| compound | case | theory | remark | ¹⁷O quadrupole coupling C_Q (eQV_zz/h) [MHz] |
|---|---|---|---|---|
| amorphous InGaZnO4 (cooled at 270 K/ps) | O atom (bonded to 2 In and 1 Ga; to 2 In, 1 Ga and 1 Zn without the defect; 3.37 Å from the defect) at an O vacancy (charge +2; the missing O was bonded to 2 In and 1 Ga; nearest metals Ga at 2.1 Å, In at 2.4 Å, In at 2.8 Å, Ga at 3.5 Å and In at 3.8 Å) | HSE06 on r²SCAN geometries | such values missed their lab check; a learned potential made the glass; includes a lasting rearrangement of the glass; the sign means little, as η is near 1 | -5.12 |